DFT results

Compound	Symmetry	Case	Theory	Remark	Result
(0001) face of bare ruthenium	-	ordered monolayer of the carboxylic acid C3H6O2 (R-COOH → RCOO* + ½ H2, R = ethyl), packing density 5.29 molecules/nm², 1 per supercell	r2SCAN+rVV10 on rev-vdW-DF2 geometries	this kind of calculation missed its lab check; such changes were mostly too negative	coating-induced work function change -1.82 eV
cubic Mo1 Zn7	Fm-3m, #225	geometry optimized at the r²SCAN level	HSE06 + Boltzmann transport with a constant mean free path	the same calculation in r2SCAN missed its lab check	apparent carrier concentration from the magnitude of the mean Hall coefficient at 295 K 2.43 ×10²² cm⁻³; Hall-effect mobility at 295 K per nm of carrier mean free path 1.58 cm²/Vs
hydrogen-covered silicon (001) 2×1 surface	-	reaction Si2H6(g) + H* → SiH3* + SiH4(g) (exchange with a surface group; the molecule's Si atom gives one of its own H atoms to the leaving group, and takes the surface's) at a surface Si atom, slab model with a 2.36 nm² lateral cell	r2SCAN+rVV10	not checked against measurements	binding energy before reaction (negative if bound) -0.34 eV; E_rxn (separated products vs. separated reactants) -0.29 eV; reaction energy ΔE, separated reactants → adsorbed products (before desorption) -0.43 eV; energy cost of desorbing the gaseous product from the surface 0.14 eV
F on O's site in a stack of monoclinic HfO2(001) between TaC(001) electrodes	-	2.1 Å from the electrode's outer plane at interface 1, at a site bonded to 2 Hf + 1 Ta, 7.5×10¹³ per cm²	GGA-PBEsol	one site in one model; only metastable here	Bader electron transfer from the defect to the electrode 0.32; Bader effective charge of the F atom (negative = electrons gained) -0.80 e
Al(CH3)2Cl adsorbed on Al/Co-terminated CoAl(110)	-	-	RPBE//rev-vdW-DF2	the same calculation in rev-vdW-DF2 missed its lab check on binding energies; some starts fell apart, so it may be short-lived	Gibbs free energy change on adsorption (harmonic) at 200 °C and 10 Pa 0.78 eV; Gibbs free energy change on adsorption (harmonic) at 300 °C and 10 Pa 1.05 eV; Gibbs free energy change on adsorption (harmonic) at 400 °C and 10 Pa 1.31 eV
extra H atom at an interstitial site near the amorphous Hf0.5Zr0.5O2/amorphous SiO2 interface	-	on the a-Hf0.5Zr0.5O2 side, 4.5 Å from interface 1, bonds: 1 O at charge +2, 1 Hf and 1 Zr at charge -2	HSE	one site in one model; its depth differs with its charge	net spin moment, q = -1 0.00 μB; H–Zr bond length, the shortest bond of the H atom, in charge state -1 1.972 Å; q_IAO(H), charge state -1 -0.26 e
In-Ga-Zn oxide (amorphous, 1:3:2 metal atomic ratio)	-	Ga atom (bonded to 5 O; 3.54 Å from the defect) at interstitial H (charge -1; as H on metal; nearest metals Zn at 1.6 Å, Ga at 1.8 Å, Zn at 2.8 Å, Zn at 2.9 Å and Ga at 2.9 Å)	r²SCAN	such values missed their lab check; a learned potential made the glass; usually not the lowest form at this charge; the sign means little, as η is near 1	⁷¹Ga quadrupolar coupling constant C_Q 20.5 MHz; quadrupole asymmetry parameter η 0.99
a-InGaZnO4 (cooling rate 3 K/ps)	-	O atom (bonded to 1 In, 1 Ga and 1 Zn; 3.01 Å from the defect) at interstitial H (charge -1; as H on metal; nearest metals In at 1.7 Å, Zn at 2.5 Å, Ga at 2.7 Å, Ga at 2.7 Å and Ga at 3.6 Å)	HSE06 on r2SCAN geometries	such values missed their lab check; a learned potential made the glass; usually not the lowest form at this charge; includes a lasting rearrangement of the glass	¹⁷O C_Q 3.75 MHz
O-atom loss on electron ionization of gaseous NbO(OH)3 (products: Nb(OH)3⁺ + O + 2 e⁻)	-	-	B2GP-PLYP-D3(BJ)//ωB97X-D3(BJ)	not checked against measurements	thermochemical threshold E_th(0 K) 14.25 eV
HF-mediated Si–O bond scission in the SiO2 model cluster Si(OSiH3)F2-OSiH3 in water	-	4 additional explicit water molecules, 1 M etchant, associative mechanism	PBE0-D3(BJ)/SMD//B3LYP-D4	this method missed its lab check	ΔG(TS4) vs. separated reactants (Si–O cleavage, 25 °C) 46.7 kJ mol⁻¹; relative Gibbs energy of the post-reaction complex (25 °C, separated reactants as zero) 29.6 kJ mol⁻¹
isolated neutral V–Ni atom pair	-	lowest electronic state found, interaction energy divided by the bare nuclear Coulomb repulsion	scalar-relativistic r2SCAN	not checked against measurements	screening function Φ(R = 0.2 Å) 0.253; screening function Φ(R = 0.25 Å) 0.192; screening function Φ(R = 0.3 Å) 0.148; screening function Φ(R = 0.35 Å) 0.117; screening function Φ(R = 0.4 Å) 0.0947; screening function Φ(R = 0.45 Å) 0.0764
CHCCH adsorbed on W(110)	-	-	rev-vdW-DF2	this method missed its lab check	formation energy relative to CH4(g) and H2(g) 1.76 eV
gas-phase reaction GaCp3 + H2O → GaCp2(OH) + CpH	-	-	r2SCAN-D4//PBE0-D3(BJ)	not checked against measurements; the barrier from the reactants' complex may be much higher	Δ‡H (one step, 298 K, from separated reactants) -4.6 kJ mol⁻¹
cubic nickel monoaluminide	Pm-3m, #221	substitutional Mo impurity at the Ni site	r²SCAN	not checked against measurements	dissolution energy of Mo with elemental bulk Mo and Ni as reference states 1.94 eV
substitutional N on one Al site 1.1 Å below the Al-terminated Al3Ti(110) surface	-	N shifts off the site during geometry optimization	RPBE on rescaled rev-vdW-DF2 geometries	the same calculation in rev-vdW-DF2 missed its lab check on pure metals; metastable, as a structure with a displaced host atom lies lower	energy change on replacing one aluminum atom with nitrogen drawn from gaseous NH3 less 3/2 H2, the removed atom going to solid aluminum 1.79 eV; E_segr from a like site at 4.0 Å depth to this site (negative if exothermic) 0.24 eV
paired Al_Hf and V_O at the 180° DW on (010) in o-HfO2 (Pca2_1)	-	defect complex of charge +1 at (0, 0, 0) and (0.25, -0.25, 0.25) in the paraelectric parent cell, 3-coordinated O site, one per 53 Å² of wall, tetragonal pattern unreversed, polar layers unshifted, oxygen staying within its cation tetrahedron as the wall advances	PBEsol on r2SCAN+rVV10 geometries	not checked against measurements; the defect partly reverses its neighbours; the wall slides freely from some places; only estimated from the clean wall's barrier; uncorrected for its images' field, which can attract the wall	overall energy barrier for the domain wall to pass the defect, easier direction 0.581 eV; overall activation energy for the domain wall to cross the defect, harder direction 1.259 eV
amorphous indium-zinc oxide (1:3 In:Zn)	-	Zn atom (bonded to 4 O; 2.40 Å from the defect) at interstitial H (charge -1; as H on metal; nearest metals In at 2.0 Å, In at 2.1 Å, Zn at 2.4 Å, Zn at 2.6 Å and Zn at 2.7 Å)	r²SCAN	such values missed their lab check; a learned potential made the glass; usually not the lowest form at this charge	C_Q (e²qQ/h) of ⁶⁷Zn -25.3 MHz; quadrupole asymmetry parameter η 0.88
In-Ga-Zn oxide (amorphous, 1:3:6 metal atomic ratio)	-	Zn atom (bonded to 5 O at 1.95 to 2.31 Å), quenched, defect-free, sample ID 2	HSE06 on r2SCAN geometries	such values missed their lab check; a learned potential made the glass; the sign means little, as η is near 1	C_Q (e²qQ/h) of ⁶⁷Zn -11.7 MHz
In-Ga-Zn oxide (amorphous, 1:2:1 metal atomic ratio)	-	hydroxyl's O at an O vacancy holding two H (charge +2)	LAK on r2SCAN geometries	such values missed their lab check; a learned potential made the glass; some sites include a lasting rearrangement of the glass	mean magnitude of the ¹⁷O quadrupolar coupling constant C_Q over 4 sites 6.15 MHz; smallest absolute ¹⁷O NQCC (C_Q) of 4 oxygen sites 5.32 MHz; maximum magnitude of the ¹⁷O quadrupolar coupling constant C_Q over 4 sites 7.13 MHz; site-to-site variation in the absolute ¹⁷O quadrupole coupling constant C_Q (1σ, 4 sites) 0.78 MHz
one O atom on free-standing graphene with a single C vacancy	-	-	RPBE-D3(0) on r2SCAN+rVV10 geometries	r2SCAN+rVV10 missed the one such barrier measured; the top is no saddle, but the path's highest minimum; only between two bound sites, not for getting free; leaving the opening costs more; partly strain, at r2SCAN+rVV10's lattice constant	activation energy for crossing the sheet from the site where it lands 0.00 eV
In-Ga-Zn oxide (amorphous, 3:1:1 metal atomic ratio)	-	O atom (bonded to 3 In and 1 Ga; 3.57 Å from the defect) at interstitial H (charge -1; as H on metal; nearest metals In at 1.8 Å, In at 2.2 Å, Ga at 2.6 Å, In at 2.8 Å and In at 3.4 Å)	r²SCAN	such values missed their lab check; a learned potential made the glass; usually not the lowest form at this charge; includes a lasting rearrangement of the glass	¹⁷O C_Q -2.31 MHz; quadrupole asymmetry parameter η 0.46
layered hexagonal phase of GaN with a boron cation fraction of 8.33%, constrained to stay flat	-	wz (0001) in-plane lattice, ε_∥ = +3%, 1 SQS, Ga44B4N48	r2SCAN+rVV10	-	Bader charge of Ga (average) 1.69 e; Bader charge of B (average) 2.26 e; Bader charge of N (average) -1.74 e
single B_Si defect 4.4 Å beneath the Si-terminated (111) surface of C54-TiSi2	-	axes chosen so that a < b < c	r2SCAN+rVV10 on rescaled rev-vdW-DF2 geometries	the same calculation in rev-vdW-DF2 missed its lab check on pure metals; the clean surface is partly reconstructed	energy change on replacing one silicon atom with boron drawn from gaseous BH3 less 3/2 H2, the removed atom going to solid silicon 0.41 eV
4H-silicon carbide	-	substitutional Ru impurity at the Si site, 4H, Si(h) site, neutral defects at 1×10²⁰ cm⁻³, directionally averaged	HSE06 (partly with r2SCAN force constants) + T-matrix and Boltzmann transport	the same calculation in r2SCAN missed its lab check; from a small supercell, whose images affect the defect strongly	phonon thermal conductivity k_ph at 300 K for a Casimir length of 20 nm 26.4 W/m·K; phonon thermal conductivity k_ph at 300 K for a Casimir length of 100 nm 57.2 W/m·K; phonon thermal conductivity k_ph at 300 K for a Casimir length of 1000 nm 94.6 W/m·K